DFT results

- In single atom on divacancy-defective freestanding h-BN monolayer, at the site where it adsorbs: r2SCAN+rVV10 (remark: this method missed its lab check) perpendicular distance from the mid-plane of the sheet 1.25 Å
- Co-doped (20$\bar{2}$1)[1$\bar{2}$10] symmetric tilt grain boundary in hcp Ru, occupying Ru lattice sites, 4.18 solutes per nm²: r2SCAN + Landauer transport (remark: this method missed its lab check on pure metals' clean boundaries; what a magnetic solute adds depends strongly on the functional; the functionals differ on the solute's moment; may not be converged) spin-up channel area-specific resistance 1.48 fΩ m², spin-down RA product 1.02 fΩ m²
- substitutional I on the Se site in freestanding InSe monolayer: dielectric-dependent range-separated hybrid r2SCAN (remark: a shallow level, mostly set by the cell's size; depends on the cell's size; such values missed their lab check) ε(+1/0) − E$_{v}$ 2.44 eV, E$_{c}$ − ε(+1/0) 0.74 eV, position of the +1/0 defect transition level relative to E$_{vac}$ -4.50 eV
- gaseous CH2C≡CH⁺, cation of: propargyl radical: ωB97M-V//ωB97X-D3(BJ) GS spin multiplicity 1
- Sn-for-Mo substitution in a freestanding 2H-phase MoSe$_{2}$ monolayer: rev-vdW-DF2 (remark: such values missed their lab check) ε(-1/-2) − E$_{v}$ 1.57 eV, E$_{c}$ − ε(-1/-2) -0.08 eV, position of the -1/-2 defect transition level relative to E$_{vac}$ -3.96 eV
- TiAl$_{2}$ in Cmmm, No. 65, r2SCAN-optimized geometry with lattice parameters a < c < b: r2SCAN + Boltzmann transport with a constant relaxation time (remark: this method missed its lab check on Hall coefficients for a constant mean free path) ordinary Hall coefficient for B ∥ a and ω$_{cτ}$ ≪ 1 at 295 K (R$_{H}$ < 0 for electrons) -6.08 ×10⁻¹⁰ m³/C, ordinary Hall coefficient for B ∥ b and ω$_{cτ}$ ≪ 1 at 295 K (R$_{H}$ < 0 for electrons) -2.46 ×10⁻¹⁰ m³/C, low-field ordinary Hall coeff. (295 K, B ∥ c, n-type negative) 0.741 ×10⁻¹⁰ m³/C, directionally averaged low-field Hall coefficient R$_{0}$ at T = 295 K -2.60 ×10⁻¹⁰ m³/C
- iridium in Fm$\bar{3}$m, No. 225, fully relaxed (110)[001] shear deformation: r²SCAN (remark: past the first instability in r2SCAN) minimum Ir–Ir distance at maximum stress among atoms that are neighbors in the unstrained crystal 2.56 Å, longest Ir–Ir bond length at peak stress (bonds as defined in the unstrained crystal) 3.04 Å
- bare Mo(110) surface, surface Mo atom (bonded to H and 10 Mo, and to C of the adsorbate; 0.1 Å above the adsorbate-free surface's top heavy atom; one of 2 alike) beside the adsorbed product of the step Me* → CH2* + H* (earlier: Me is adsorbed alone), 0.89 nm⁻² coverage: r2SCAN+rVV10 (remark: the product may have lower forms) d(Mo–H) 2.04 Å, minimum Mo–Mo bond length 2.68 Å, Mo-Mo bond length (max) 3.16 Å, Mo–C bond length to the adsorbate 2.35 Å
- free-standing (110) slab of polar orthorhombic (Pca21) HfO$_{2}$ with 3 cation layers, uncapped clean surfaces, c-axis polar: r2SCAN+rVV10 (remark: not checked against measurements; it may have no barrier to the lower form; only metastable) effective co-ordination number of cation layer 1, counting inwards from each face and averaging the two 4.85, effective co-ordination number of cation layer 2, counting inwards from each face and averaging the two 6.7
- Si(100)-(2×1):Cl surface (one Cl per dimer atom) after substitution of F for Cl at 6.8 sites/nm², recoil ejection of F from the surface, momentum imparted along the outward normal to the topmost atom, F, held to the surface by 1 F-Si bond, 1.18 nm² surface cell at 0 K: r2SCAN molecular dynamics (remark: this method missed its lab check on differences between elements' cohesive energies; from the kinematics of one elastic head-on hit from behind, so not a sputtering threshold) kinematic minimum of the He ion energy for producing the threshold recoil 11.8 eV, kinematic minimum of the Ne ion energy for producing the threshold recoil 6.79 eV, kinematic minimum of the Ar ion energy for producing the threshold recoil 7.77 eV, kinematic minimum of the Kr ion energy for producing the threshold recoil 11.3 eV, kinematic minimum of the Xe ion energy for producing the threshold recoil 15.4 eV, knock-on threshold (incident electron energy) 55.7 keV
- SnFI$_{2}$⁺ + I + 2e⁻ channel in electron ionization of gaseous SnFI$_{3}$: r2SCAN-D4//ωB97X-D3(BJ) (remark: not checked against measurements) 0 K thermochemical threshold energy 10.51 eV
- H-covered Si(001)-2×1, with its top three layers of Ge, reaction H* + H* → H2(g) (recombinative desorption) at the two atoms of one dimer (Ge-H and Ge-H), surface cell area 2.36 nm²: rev-vdW-DF2//r2SCAN+rVV10 (remark: r2SCAN+rVV10 missed its lab check on barriers; a higher saddle may lie on the way; other bonds change too; the surface rearranged as it relaxed) barrier height 1.97 eV, ΔE‡_rev (adsorbed products) 1.07 eV
- Si–O bond cleavage in Si(OSiH$_{3}$)$_{3}$-OH (a cluster model of SiO$_{2}$) by aqueous NH$_{2}$OH attacking through its O atom, 3 additional explicit H₂O, etchant at 1 mol L⁻¹, associative reaction path: ωB97M-V/C-PCM//B3LYP-D4 (remark: this method missed its lab check) free energy of the pre-reaction complex with respect to the isolated reactants at 25 °C 33.8 kJ/mol, Gibbs free energy of the first transition state (Si-O bond formation) relative to the separated reactants at 25 °C 57.4 kJ/mol, Gibbs free energy of the first intermediate (adduct) relative to the separated reactants at 25 °C 39.6 kJ/mol, second-intermediate free energy referenced to the free reactants (adduct, 25 °C) 75.9 kJ/mol, free energy of the third transition state (Si-O bond breaking) with respect to the isolated reactants at 25 °C 82.0 kJ/mol, free energy of the product complex with respect to the isolated reactants at 25 °C 43.5 kJ/mol
- wurtzite GaN alloyed with Gd at 16.7% of the cation sites, (0001) layer biaxially strained by -2%, one Ga$_{40}$Gd$_{8}$N$_{48}$ quasirandom cell, no configurational averaging: GGA-PBEsol (remark: not checked against measurements) κ$_{⊥}$ (static, perpendicular to c, fixed strain) 11.08, κ$_{33}$ (static, fixed strain) 12.74
- W-for-S substitution in a freestanding 2H-phase MoS$_{2}$ monolayer: dielectric-dependent range-separated hybrid r2SCAN (remark: such values missed their lab check) ε(0/-1) − E$_{v}$ 2.23 eV, E$_{c}$ − ε(0/-1) 0.52 eV, position of the 0/-1 defect transition level relative to E$_{vac}$ -4.43 eV
- Nb$_{5}$Te$_{4}$ in I4/m, No. 87, after r2SCAN structural relaxation: r2SCAN + SOC + Boltzmann transport with a constant mean free path (remark: the same calculation in r2SCAN missed its lab check; the mean Hall coefficient's sign depends on the scattering that is assumed) ordinary Hall coefficient for B ∥ a and ω$_{cτ}$ ≪ 1 at 295 K (R$_{H}$ < 0 for electrons) 0.551 ×10⁻¹⁰ m³/C, low-field ordinary Hall coeff. (295 K, B ∥ c, n-type negative) 0.312 ×10⁻¹⁰ m³/C, directionally averaged low-field Hall coefficient R$_{0}$ at T = 295 K 0.471 ×10⁻¹⁰ m³/C
- gas-phase ion-pair formation e⁻ + Mo(cod)(CO)2 → Mo(cod)(CO)⁻ + CO⁺ + e⁻, cod: 1,5-cyclooctadiene: ωB97M-V//ωB97X-D3(BJ) (remark: not checked against measurements) 0 K thermochemical threshold energy 15.11 eV
- Ge-doped polar orthorhombic Hf$_{0.5}$Zr$_{0.5}$O$_{2}$ (Pca2₁) with Ge on 3.12% of cation sites, zero external stress, single Zr$_{16}$Hf$_{15}$GeO$_{64}$ SQS cell, concerted ferroelectric switching by O migration across the cation layers via Pbcm: r2SCAN+rVV10 V‡ per cation site 32.50 Å^3, calculated band-gap energy (at the transition state) 4.18 eV
- gaseous SnMe3(dmae), name: (2-dimethylaminoethoxo)trimethyltin: B2GP-PLYP-D3(BJ)//ωB97X-D3(BJ) (remark: not checked against measurements; the ion is at best metastable) vertical detachment energy of the anion 1.35 eV
- Mo in place of one Co atom 4.3 Å below the Co/Si-terminated CoSi(100) surface: RPBE on rescaled rev-vdW-DF2 geometries (remark: the same calculation in rev-vdW-DF2 missed its lab check on pure metals; the clean slab may be magnetic) incorporation energy of Mo in place of Co with respect to crystalline Mo and ferromagnetic crystalline Co 1.75 eV
- reaction of [Hf(OH)$_{6}$]²⁻ with H$_{4}$SiO$_{4}$ in water to give [Hf(H$_{3}$SiO$_{4}$)(OH)$_{5}$]²⁻ and H$_{2}$O, ligand, in any protonation state: silicate: r2SCAN-D4/SMD//B3LYP-D4 with 12 explicit outer waters (remark: not checked against measurements, and ωB97M-V/SMD's mean absolute error on binding constants is 1.8 log units; a structure keeps a stray imaginary mode) log K value for the reaction at 25 °C 4.3
- wolfram in Im$\bar{3}$m, No. 229, freestanding 0.48-nm-thick (100)-oriented thin film, [011] transport, 3 ML slab, 300 K: RPBE on rescaled r2SCAN geometries (remark: not checked against measurements; functionals differ widely on its moments) width-normalized ballistic conductance 10.7 G₀/nm, specific ballistic conductance G$_{b}$/A 1.73 ×10¹⁵ S/m², ballistic conductance per unit area normalised by its bulk value 2.11, (σ/τ)/(σ/τ)_bulk at equal constant τ 1.31, percentage of ballistic conductance carried by majority-spin electrons 60 %
- amorphous InGaZnO$_{4}$, O atom (bonded to 3 In; 3.25 Å from the defect) at an O vacancy (charge 0; the missing O was bonded to 3 In and 1 Ga; nearest metals Ga at 1.8 Å, In at 2.0 Å, In at 2.3 Å, In at 2.6 Å and Ga at 3.6 Å): r²SCAN (remark: such values missed their lab check; a learned potential made the glass; it may ionize in a larger cell) ¹⁷O NMR quadrupolar coupling parameter C_Q 4.50 MHz, electric-field-gradient (EFG) asymmetry η 0.59
- diamond(111), with one H on each top C atom, band of the bend of CH bonded to three C (mixed with the motion of the slab's own bonds; 10 modes per cell) at the reacting site before the step C-H* + MoO2Cl2 → C-MoO2Cl* + HCl, 0.9 nm² cell: r2SCAN+rVV10 lowest harmonic frequency in the band 1244 cm-1, upper end of the band's harmonic frequency range 1293 cm-1